Simulation summary

When MgBe3SeTe3 (R3m) is calculated with hybrid DFT (HSE06), the calculated band gap is 2.80 eV. We ran DFT (r2SCAN) on Sc4Fe3Pd (Cmmm) (in the Sc4Ru3Pd lattice) and found that its net moment is 0.50 μB/atom. We ran DFT (PBEsol) on EuCu2Si2 (I4/mmm) (at 16 gigapascals) and found that its density of states within about 0.2 eV of the Fermi level is 1.179 states/eV per atom, its spin polarisation near the Fermi level is 76.41 % and its largest spin moment on one atom is 6.344 μB. We ran DFT (PBEsol) on Cr2Co3 (I4/mmm) (at 20 gigapascals) and found that its change in volume is -5.946 %. When SeO2 (Pmc21) is calculated with r2SCAN+D4, the onset of strong absorption (10 per μm) is 4.600 eV, the reflectance at 589 nm is 12.26 %, the refractive index at 589 nm is 2.078, the extinction coefficient at 589 nm is 0.000, the refractive index at 193 nm is 2.179 and the extinction coefficient at 193 nm is 1.235. Experiment gives SeO2 (P42/mbc) a refractive index of 1.76 (at 589 nm). We ran DFT (PBEsol) on Cs2AuAs (Cmcm) and found that its lowest optical phonon at the zone centre (negative if imaginary) is 32.86 cm⁻¹. We ran PET-OMAD-S (machine-learned potential) on ordered In0.5Al0.5P0.25Sb0.75 (R3m) and found that its energy of formation is -0.11 eV/atom. When FeVO4 (Cmmm) is calculated with DFT (r2SCAN), the calculated band gap is 0.00 eV. In the lab, FeVO4 (phase I, P-1) shows a band gap of 2.1 eV.